DFT results

Li3HF2 [Immm] by DFT (PBEsol) → bulk elastic modulus 59 GPa
BeO [Fm-3m] by HSE06 hybrid DFT → theoretical E_g (direct) 10.63 eV [experiment: BeO (P63mc): band gap = 10.6 eV]
tetragonal Pt₅AlSi [P4/mmm, #123] by LDA (VWN) → theoretical bandgap 0.00 eV
tetragonal Mn₃Co₄Ge [I4/mmm, #139], +0.8% isotropic strain within the (100) plane by PBEsol+DMFT → theoretical bandgap 0.00 eV
rhombohedral ordered Cd₀.₅Mg₀.₅S₀.₅Se₀.₅ [R3m, #160] by DFT-LDA → mean atomic volume 24.6 Å3/atom
damiaoite (PtIn₂) by r²SCAN+SOC (remark: doubtful) → electronic density of states near the Fermi level (within about 0.4 eV) 0.329 states/eV per atom
LiNbO3-type zinc metagermanate [R3c, #161], [11̄00], [112̄0] shear strain component = +3.6% by HSE06+BSE → refractive index at 589 nm including excitonic effects 2.079
rhombohedral ZnAlSbS [R3m, #160] by DFT (PBEsol) → Voigt–Reuss–Hill shear modulus 27.69 GPa, Young's modulus E in the Hill approximation 71.43 GPa, elastic stiffness c11 93.67 GPa, elastic stiffness c12 36.41 GPa, elastic stiffness c13 33.52 GPa, elastic stiffness c33 117.2 GPa
half-Heusler HfPdSn, ε_biax = +2.4% in the (111) plane, all other strains zero by TASK (remark: doubtful: the run may have ended in a false, metastable or unconverged electronic or spin state) → theoretical bandgap 0.00 eV
Sc2Se2Te [Immm] by LAK → mean atomic volume 28.3 Å3/atom
rhombohedral ordered Sc₀.₂₅In₀.₂₅Al₀.₅N [R3̄m, #166], at a pressure of 7.5 GPa by r2SCAN meta-GGA (remark: without LO-TO splitting) → highest phonon wavenumber at q = 0 (without LO–TO splitting) 769 cm^-1
HfRhNiCu [Pmmm], +0.8% biaxial strain in the (001) plane by WC → electronic density of states near the Fermi level (within about 0.2 eV) 0.282 states/eV per atom, Fermi velocity averaged over the Fermi surface 2.992 10⁵ m/s, strain energy per atom 1.483 meV per atom, mean biaxial stress (tension positive) 2.226 GPa
Ba2CrSbO6 [Fm-3m], -0.75% biaxial strain in the (111) plane by PBE0 → net magnetization 0.30 μ_B/atom
tetragonal ordered Ba₀.₅Sr₂.₅MgAg₂ [I4/mmm, #139] by r2SCAN meta-GGA → electronic density of states near the Fermi level (within about 0.4 eV) 0.769 states/eV per atom, ω_max(Γ) of the simulation cell 163.2 cm^-1, Ba₃MgAg₂–Sr₃MgAg₂ mixing energy (P4/mmm endmembers as reference) 1.240 meV per atom
trigonal CaMg₂Bi₂ [P3̄m1, #164], -0.75% isotropic strain within the (0001) plane by r2SCAN meta-GGA → strain energy per atom 1.019 meV per atom, mean biaxial stress (tension positive) -0.710 GPa
ThCr2Si2-type BaRh2As2 [I4/mmm] by HSE06 hybrid DFT (remark: doubtful: it includes the strain energy of another functional's geometry) → ΔE_f -1.00 eV/atom